Simulation summary

L11 CuPt, +1% uniaxial strain along [0001]
functional: WC
theoretical E_g: 0.00 eV

HfZrSn2Se8 (space group C2)
functional: DFT (PBE)
conduction-band effective mass: 0.64 m_0

In2B5AlN8 (space group P3m1), +1% biaxial strain in the (0001) plane
functional: DFT (PBE)
density of states N(E) averaged over approximately E_F ± 0.4 eV: 0.051 states/eV per atom
E_strain: 2.080 meV atom⁻¹
average of the two in-plane principal stresses (tension taken as positive): 4.256 GPa

cubic perovskite KBiO3 (space group Pm-3m)
functional: DFT-LDA
density of states N(E) averaged over approximately E_F ± 0.2 eV: 0.380 states/eV per atom
Hill shear modulus: 72.50 GPa
modulus of elasticity (Hill average): 173.1 GPa
stiffness matrix element C11: 252.6 GPa
stiffness matrix element C12: 14.82 GPa
stiffness matrix element C44: 51.47 GPa

Ga2BeO4 (space group P2_1/m), +2.4% biaxial strain in the (001) plane
functional: WC
E_strain: 8.108 meV atom⁻¹
average of the two in-plane principal stresses (tension taken as positive): 4.674 GPa

SnCdO2 (space group P4/nmm)
functional: r2SCAN meta-GGA
cell volume per atom: 19.9 Å^3/atom

Zr2Al (space group I4/mcm), +1% biaxial strain in the (001) plane
functional: DFT (PBEsol)
density of states N(E) averaged over approximately E_F ± 0.2 eV: 1.102 states/eV per atom
E_strain: 1.538 meV atom⁻¹
average of the two in-plane principal stresses (tension taken as positive): 0.873 GPa

L10 FePt (space group P4/mmm)
functional: DFT (PBE)
mass per unit volume: 14.89 g/cc
mean NN distance: 2.694 angstrom
a: 2.727 angstrom
unit cell dimension c: 3.762 angstrom
average distance from the Pt site to its 12 nearest neighbors: 2.705 angstrom
expt.: a = 2.719, c = 3.722 Å (ordered FePt, small tetragonal cell); FePt (tetraferroplatinum, tetragonal, P4/mmm): density = 15.16 g/cm³

Cd3SSeTe (space group P3m1)
functional: MACE-MPA-0 (machine-learned potential)
cell volume per atom: 31.0 Å^3/atom

WSiC2 (space group P6_3mc), -4.5% uniaxial strain along [0001], other dimensions held
functional: DFT (PBE)
mean NN distance: 1.909 angstrom
shortest Si–neighbor distance in the first coordination shell: 1.864 angstrom
maximum first-shell bond length around silicon: 1.889 angstrom

AlIn2As2Sb (space group P3m1), at 2 GPa
functional: PET-MAD-S 1.6 (machine-learned potential)
frequency of the lowest Γ-point optical mode (negative values denote imaginary frequencies): 33.31 cm^-1

Ca2Mg2OF6 (space group Pmmn), -1% biaxial strain in the (001) plane
functional: HSE06@PBE
theoretical E_g: 6.55 eV

double perovskite InAgCs2F6 (space group Fm-3m)
functional: PBE0
theoretical lowest direct band-gap energy E_dir: 4.796 eV

Gd3Co11Si4 (space group P6/mmm)
functional: PBE+U
a: 5.149 angstrom
unit cell dimension c: 10.92 angstrom

Ni6FeMn (space group P4/mmm), -2% biaxial strain in the (001) plane
functional: PET-OMat-S (machine-learned potential)
E_strain: 6.927 meV atom⁻¹
average of the two in-plane principal stresses (tension taken as positive): -5.210 GPa

YInGa2N4 (space group Cm)
functional: DFT (PBE)
formation energy: -0.27 eV per atom

novgorodovaite (CaCH2O3Cl)
functional: DFT (PBEsol)
remark: doubtful
conduction-band effective mass: 3.57 m_0

WNbO5 (space group Amm2), -1.2% biaxial strain in the (001) plane
functional: DFT (PBE)
density of states N(E) averaged over approximately E_F ± 0.2 eV: 0.439 states/eV per atom
E_strain: 5.605 meV atom⁻¹
average of the two in-plane principal stresses (tension taken as positive): -5.779 GPa

VScBr6 (space group P-31m), on the lattice of ScVCl6
functional: HSE06 hybrid DFT
magnetic moment per atom: 0.25 μB/atom

alpha-Si3N4, -2% biaxial strain in the (0001) plane
functional: DFT (PBEsol)
remark: doubtful
E_strain: 13.28 meV atom⁻¹

Mg2STe (space group P3m1), +2% biaxial strain in the (11-20) plane
functional: MACE-MPA-0+D3(BJ) (machine-learned potential)
frequency of the lowest Γ-point optical mode (negative values denote imaginary frequencies): 58.03 cm^-1

SnGe2Si5 (space group P3m1), at 6 GPa
functional: DFT (PBEsol)
cell volume per atom: 20.8 Å^3/atom

Zn2CdMg3Se6 (space group P3m1)
functional: DFT (PBEsol)
cell volume per atom: 25.2 Å^3/atom

SrBaO20 (space group P422), -2% uniaxial strain along [110]
functional: DFT-LDA
density of states N(E) averaged over approximately E_F ± 0.4 eV: 0.579 states/eV per atom